third transition state in the aqueous cleavage of the B-O bond of B(OH)2-OB(OH)2 (a cluster model of B2O3) by HF with H3O⁺, 3 further explicit waters, etchant at 1 mol/L, its parts already together, associative path; at this point: B-O breaks by B3LYP-D4/C-PCM => B-O distance (bond to the leaving group) 1.996 Å, magnitude of the imaginary frequency 208 cm-1
orthorhombic HfO2 (#29), Va_Hf, total spin moment of 0 μB in the 0 charge state and 1 μB in the -1 charge state by HSE06 (remark: the same atoms are lower as another defect; a lower electronic state was found; the carrier changes its orbital on the way; one vibration describes it poorly; such barriers missed their lab check, and real ones can be far lower) => Marcus capture barrier (electron capture at charge 0) 0.11 eV, classical capture barrier from the configuration-coordinate curves (hole capture at charge -1) 0.37 eV, Marcus capture barrier (hole capture at charge -1) 0.21 eV
planar-constrained hexagonal h-AlN with 33.3% of the cations replaced by Zn and 16.7% by Ta, fully relaxed, single Al24Zn16Ta8N48 SQS by r2SCAN+rVV10 (remark: not checked against measurements) => energy relative to the wurtzite phase 124.9 meV per formula unit
AB-type thermal ALD process (A = Rh(acac)3, B = Si2H6) for RhSi on Si-terminated MnP-type RhSi(011) (lattice constants b < a < c), doses: 10 Pa for 2 s then 100 Pa for 10 s, with 5 s purges, acac: acetylacetonate by a mean-field microkinetic model on rev-vdW-DF2 (worse than guessing on published processes) (remark: this model missed its lab check; growth from the precursor alone may be false; the model has no sink for the precursor's carbon, so any that stays limits growth; no growth of RhSi, with solid C favoured; that may be false, as this functional puts deposition too far uphill) => net Rh growth per cycle (100 °C) 0.00 atoms/nm², net Si growth per cycle (100 °C) 0.00 atoms/nm²
cubic BN (#216), Co_i by r2SCAN (remark: a lower state may be missing) => unpaired electrons (charge +3) 0.0, unpaired electrons (charge +2) 1, unpaired electrons (charge +1) 2, unpaired electrons (charge 0) 1, unpaired electrons (charge -1) 0.0, local moment on the Co atom (charge +2, in its PAW sphere) 0.82 μB
HfF4 adsorbate on a clean TiN(100) substrate, associative (non-dissociative) adsorption at 0.86 nm⁻² by r2SCAN+rVV10 => deformation energy of the surface 0.63 eV, deformation energy of the adsorbate 2.86 eV, interaction energy of the deformed adsorbate and surface -6.56 eV, nonlocal dispersion term of the adsorption energy -0.48 eV, zero-point energy change on adsorption 0.03 eV, highest harmonic wavenumber of the adsorbate 523 cm-1
unsupported (001) nanosheet comprising 6 cationic layers of t-Hf0.5Zr0.5O2 (P42/nmc), top and bottom each with 1 replacement(s) of one O by 2 F per 26 Å² cell, alternating atomic layers of Hf and Zr, (hkl) in the 3.6 × 3.6 × 5.2 Å setting by r2SCAN+rVV10 (remark: not checked against measurements; the film left that phase as it relaxed, and what it became depends on the search) => mean bond length in cation layer 1 (counted from the surface, mean of both faces) 2.076 Å, mean bond length in cation layer 2 (counted from the surface, mean of both faces) 2.116 Å, mean bond length in cation layer 3 (counted from the surface, mean of both faces) 2.118 Å
wurtzite GaN alloyed with Ca and Ge at 16.7% and 16.7% of the cation sites, respectively, unstressed single-domain crystal, disorder represented by a single Ga32Ca8Ge8N48 quasirandom cell by LDA (remark: not checked against measurements) => elastic constant C11 277 GPa, elastic constant C12 125 GPa, elastic constant C13 103 GPa, elastic constant C33 283 GPa, elastic constant C44 72 GPa
isolated Cu adatom on Ta(110) with 25% Pb in the top layer by transition-state theory on RPBE with r2SCAN+rVV10's prefactor (remark: not checked against measurements; the added element's arrangement is assumed) => rate per path of hopping in the easiest direction (25 °C) 0.15 s⁻¹, rate per path of hopping in the easiest direction (100 °C) 71 s⁻¹, rate per path of hopping in the easiest direction (250 °C) 77000 s⁻¹, rate per path of hopping in the easiest direction (400 °C) 3.7e+06 s⁻¹
complex formation equilibrium C2H4N4 + [Co(H2O)6]²⁺ ⇌ [Co(C2H4N4)(H2O)5]²⁺ + H2O in aqueous medium, ligand, in any protonation state: 3-amino-1,2,4-triazole by LC-ωPBE-D3(BJ)/SMD//B3LYP-D4 with no outer waters (remark: the same calculation in ωB97M-V/SMD missed its lab check; the method's mean absolute error on like measurements is 8.8 log units) => log10 of the binding constant at 25 °C 4.1
gas-phase reaction Al(NEtMe)3 → Al(NHMe)(NEtMe)2 + C2H4 by CCSD(T)//PBE0-D3(BJ) (remark: not checked against measurements) => reaction enthalpy at 298 K 72.8 kJ/mol
In2O3 (cubic, Ia-3) with a substitutional Sc content of 9.5×10²⁰/cm³ (3.12% of In lattice sites), uncharged dopants in a regular array, each next to 6 oxygen atoms, r2SCAN lattice as before doping, point symmetry 2 at the dopant, SOC ignored by TASK on r2SCAN geometries (remark: not checked against measurements; another form is close in energy, and other methods may prefer it) => dopant scattering potential for electrons (rms matrix element times cell volume, between states 0.62 Å⁻¹ apart and 1.21 eV from the band edge) 60 eV Å³
electron-impact ion-pair formation from gas-phase SiF(OSiH3) yielding SiF⁺ and SiH3O⁻ by PBE0-D3(BJ)//ωB97X-D3(BJ) (remark: not checked against measurements) => thermochemical threshold energy at 0 K 9.92 eV
gas-phase ion-pair formation e⁻ + TiCpCl3 → TiCpCl2⁺ + Cl⁻ + e⁻ by PBE0-D3(BJ)//ωB97X-D3(BJ) (remark: not checked against measurements) => thermochemical threshold energy at 0 K 7.76 eV
reaction in which water breaks the Si-F bond of aqueous SiH3-F, in neat water with 3 additional explicit waters, associative route by DLPNO-CCSD(T)/CBS//B3LYP-D4 plus ωB97M-V/SMD solvation (remark: this method missed its lab check) => Gibbs energy barrier at 25 °C (largest rise from the reactants or any minimum reached first) 79.7 kJ/mol, log10 of the Eyring rate per bond in s⁻¹ (25 °C, in pure water) -1.2
cyclo[CH(SiH)CHCHCHCH]* → cyclo[CH(Si)CHCHCHCH]* + H* on Si-terminated C54-TiSi2(111) by rev-vdW-DF2 (remark: this method missed its lab check) => activation barrier from the adsorbed reactant 0.48 eV
(100) surface of copper carrying 3.9 Cl per nm² on the terrace, etch step *CuCl + *Cl → CuCl2(g) (the Cu is an adatom, and takes Cl from the terrace), A = 1.01 nm² per surface cell by RPBE//r2SCAN+rVV10 (remark: not checked against measurements; a higher saddle may lie on the way) => activation barrier 0.08 eV, reverse barrier (from the adsorbed products) 0.36 eV
polar orthorhombic (Pca21) HfO2 with Ca on 3.12% of the cation sites and compensating vacancies on 1.56% of the O sites, (111) film at 0% biaxial strain, one quasi-random Hf31CaO63 cell, lowest unconstrained path found for polarization reversal in 32 formula units by r2SCAN+rVV10 => volume per cation site (at the transition state) 33.59 Å³, computed band gap (at the transition state) 4.4 eV
SiF3CH3 adsorbed on the W(110) surface by optB88-vdW//rev-vdW-DF2 (remark: the same calculation in rev-vdW-DF2 missed its lab check on binding energies) => harmonic free energy of adsorption at 10 Pa (200 °C) 0.74 eV, harmonic free energy of adsorption at 10 Pa (300 °C) 0.96 eV, harmonic free energy of adsorption at 10 Pa (400 °C) 1.18 eV
amorphous SiO2 (OH/Si = 1/6, modeled as Si36O75H6), one HF molecule, at the TS, bottleneck of one cell, ring = 9 Si + 9 O, d(bottleneck center–nearest atom) = 2.14 Å in the unperturbed host, guest–host d_min = 1.54 Å for H···O by r2SCAN+rVV10 (remark: the glass is a bond-switching model) => harmonic wavenumber of the guest with the glass held still (highest mode) 3180 cm-1, harmonic wavenumber of the guest with the glass held still (2nd highest mode) 930 cm-1, harmonic wavenumber of the guest with the glass held still (3rd highest mode) 740 cm-1, harmonic wavenumber of the guest with the glass held still (4th highest mode) 340 cm-1, harmonic wavenumber of the guest with the glass held still (5th highest mode) 300 cm-1
alpha-quartz SiO2, Zr_Si–F_O center, charge +1, atom: O with 1 Si at 1.62 Å and 1 Zr at 1.90 Å, 1.9 Å from the defect by PBEsol ΔSCF on r2SCAN geometries (remark: such values missed their lab check) => core-level O 1s binding-energy shift (relative to the perfect crystal) -0.06 eV
beta-Si3N4 (#176), O_i–C_Si center, most favourable atomic arrangement for each defect charge by DD-r2SCAN (remark: not checked against measurements) => relaxation volume (charge -2, Fermi level at the valence band top) 3.2 Å³, relaxation volume (charge -2, Fermi level at the conduction band bottom) -1.4 Å³, slope of the formation energy with tensile biaxial strain in the (001) plane (charge -2, Fermi level at the valence band top) -129 meV/%, slope of the formation energy with tensile strain under uniaxial stress along [100] (charge -2, Fermi level at the valence band top, minimum over orientations) -96 meV/%, slope of the formation energy with tensile strain under uniaxial stress along [100] (charge -2, Fermi level at the valence band top, maximum over orientations) -2 meV/%
amorphous gallium zinc oxide with an atomic Ga:Zn ratio of 1:1, O atom (bonded to 2 Ga and 2 Zn; 3.28 Å from the defect) at interstitial H (charge -1; as a hydroxyl; nearest metals Ga at 2.4 Å, Ga at 2.5 Å, Zn at 2.5 Å, Ga at 2.7 Å and Ga at 2.9 Å) by r2SCAN (remark: such values missed their lab check; a learned potential made the glass; metals trap two of the electrons, and in HSE06 such forms are almost never as stable as charge +1; includes a lasting rearrangement of the glass) => quadrupole coupling C_Q of ¹⁷O 4.65 MHz, field-gradient asymmetry η 0.46
orthorhombic Y3AlC3 (#51), r²SCAN geometry, b < a < c setting by r2SCAN + Boltzmann transport with a constant mean free path (remark: this method missed its lab check; without dispersion, so weakly bound layers or chains may lie too far apart; the mean Hall coefficient's sign depends on the scattering that is assumed; the bands' parts of the mean Hall coefficient nearly cancel, so unequal scattering could change even its sign; so anisotropic that a polycrystal's value can lie far from the mean) => ordinary weak-field Hall coefficient at 295 K (negative if electron-like) (field along a) 4.83 ×10⁻¹⁰ m³/C, ordinary weak-field Hall coefficient at 295 K (negative if electron-like) (field along b) -0.551 ×10⁻¹⁰ m³/C, ordinary weak-field Hall coefficient at 295 K (negative if electron-like) (field along c) 0.200 ×10⁻¹⁰ m³/C, ordinary weak-field Hall coefficient at 295 K (negative if electron-like) (averaged over directions) 1.49 ×10⁻¹⁰ m³/C